TlGaSSe, isolated sheet by LDA (remark: doubtful) → ionization energy 5.65 eV
MgZnSn4O10 in Amm2, +2% biaxial strain in the (001) plane by r2SCAN → cell volume per atom 13.4 Å³/atom